DFT results

compound, symmetry, system, functional, remark, result
Sc₄PtIn₃(110), P4/mmm, 4.6-Å-thick slab, DFT-PBEsol, doubtful, density of states within about 0.2 eV of the Fermi level 0.884 states/eV per atom
SrMgAg5, -, "(100) film, about 7 Å thick", DFT-HSE06, doubtful, density of states within about 0.2 eV of the Fermi level 0.298 states/eV per atom
Ni₂AgSn, -, "thin film exposing the (100) face, ~9 Å slab cut parallel to the {0001} planes of the hexagonal parent structure", DFT-HSE06, -, density of states within about 0.2 eV of the Fermi level 0.441 states/eV per atom
La₂PtSn₂(010), C2/m, 9.3-Å-thick slab, DFT-PBEsol, -, density of states within about 0.2 eV of the Fermi level 0.913 states/eV per atom
Pd₄Te(110), P4̄2₁c, 11.4-Å-thick slab, HISS, -, density of states within about 0.2 eV of the Fermi level 0.550 states/eV per atom
Co₃Ni(112̄0), R3̄m, 7.3-Å-thick slab, DFT-r2SCAN, -, density of states within about 0.2 eV of the Fermi level 0.887 states/eV per atom; spin polarisation near the Fermi level -64.18 %; largest spin moment on one atom 2.077 μB
Ca2Pd3Sb, P63/mmc, "(10-10) surface, 9.7 Å film", DFT (LDA), doubtful, density of states within about 0.2 eV of the Fermi level 0.493 states/eV per atom
Y₃Cu₂, Cmmm, -, MS0, -, density of states within about 0.2 eV of the Fermi level 0.893 states/eV per atom